First-principles data

amorphous indium gallium zinc oxide with an atomic ratio of In:Ga:Zn = 3:1:1, 14 O atoms (those within 4 Å of the defect) at an O vacancy holding one H (charge -1; as H on metal; the missing O was bonded to 2 In and 1 Ga; nearest metals In at 2.0 Å, Ga at 2.2 Å, In at 2.3 Å, In at 3.4 Å and Ga at 3.6 Å)
functional: r²SCAN
remark: not checked against measurements; a learned potential made the glass; metals trap two of the electrons, and in HSE06 such forms are almost never as stable as charge +1; without the cell's charged background, about 0.2 eV higher per unit of positive charge
average initial-state O 1s core-level binding energy shift relative to the same atoms in the defect-free structure: -0.02 eV